| Compound | Symmetry | Method | Cell volume per atom [A^3/atom] |
|---|---|---|---|
| Ba12Pt2Bi5 | C2/m | r2SCAN+rVV10 | 48.7 |